{"compound": "CeNiAl2", "space_group": "Cmcm", "method": "r²SCAN", "total magnetic moment per atom [μ_B/atom]": 0.20}
{"compound": "Pt6Mn5Al", "space_group": "C2/m", "method": "r²SCAN", "remark": "not the ground state", "total magnetic moment per atom [μ_B/atom]": 1.81}
{"compound": "Fe6GaSn", "space_group": "P-6m2", "method": "GGA-PBEsol", "total magnetic moment per atom [μ_B/atom]": 1.60}
{"compound": "TiVO4", "space_group": "I-4m2", "method": "GGA-PBEsol", "total magnetic moment per atom [μ_B/atom]": 0.16}
{"compound": "NpCuPO", "space_group": "P4/nmm", "method": "PBEsol+SOC", "total magnetic moment per atom [μ_B/atom]": 0.67}
{"compound": "Ba3Fe3Si2TaO14", "space_group": "P321", "system": "spins up-up-down", "method": "r²SCAN", "total magnetic moment per atom [μ_B/atom]": 0.22}
{"compound": "C6H6Cl6FeO9Ru2", "space_group": "P-1", "system": "external pressure of 0.5 GPa", "method": "optB88-vdW", "total magnetic moment per atom [μ_B/atom]": 0.13}
{"compound": "RuMnPt3Ni", "space_group": "P4mm", "system": "external pressure of 2 GPa", "method": "MGGAC", "remark": "doubtful", "total magnetic moment per atom [μ_B/atom]": 0.74}
{"compound": "FePt2Ga", "space_group": "I4/mmm", "method": "v2-sregTM", "total magnetic moment per atom [μ_B/atom]": 0.83}
{"compound": "CrNi12Sn3", "space_group": "P4/mmm", "method": "optPBE-vdW", "total magnetic moment per atom [μ_B/atom]": 0.09}
{"compound": "Mn4CoPtNi4", "space_group": "P4/m", "method": "GGA-PBEsol", "remark": "not the ground state", "total magnetic moment per atom [μ_B/atom]": 1.59}
{"compound": "SnMnO4", "space_group": "P21/c", "method": "GGA-PBEsol", "total magnetic moment per atom [μ_B/atom]": 0.00}